DFT results

Compound, Space group, Method, Result
tetragonal Y₂Ru₅GeSi₂, "P4/mbm, No. 127", DFT-r2SCAN, "4d orbital population per Y atom (occupied states) 2.0; yttrium 4d band centre (filled states only, Fermi level at zero) -2.58 eV; 4d orbital population per Ru atom (occupied states) 7.5; ruthenium 4d band centre (filled states only, Fermi level at zero) -2.27 eV; 4s orbital population per Ge atom (occupied states) 1.3; germanium 4s band centre (filled states only, Fermi level at zero) -9.22 eV"
monoclinic ZrV₂F₈, "C2/m, No. 12", r2SCAN+U shifted to the HSE06 gap, direct absorption edge (α = 1 μm⁻¹) 3.37 eV; theoretical onset–gap separation (E_onset − E_gap) 0.38 eV; direct absorption edge (α = 10 μm⁻¹) 3.41 eV; coefficient of direct absorption for 589 nm light 0.00 per μm; limiting efficiency of a 0.5-micrometre-thick solar cell based on the direct absorption spectrum 1.8 %
orthorhombic ZrPd₅Pt₆, "Immm, No. 71", DFT-r2SCAN, imaginary dielectric function ε2 (interband only) at 0.5 eV 137; imaginary dielectric function ε2 (interband only) at 0.75 eV 86; imaginary dielectric function ε2 (interband only) at 1 eV 59; imaginary dielectric function ε2 (interband only) at 1.25 eV 45; imaginary dielectric function ε2 (interband only) at 1.5 eV 33; imaginary dielectric function ε2 (interband only) at 2 eV 22
trigonal KInZrCl₆, "P3̄1c, No. 163", r2SCAN+rVV10, 3p orbital population per K atom (occupied states) 6.0; occupied K 3p band center relative to the valence band maximum -12.56 eV; 5s orbital population per In atom (occupied states) 1.9; occupied In 5s band center relative to the valence band maximum -1.93 eV; 5p orbital population per In atom (occupied states) 0.7; 4d orbital population per Zr atom (occupied states) 2.4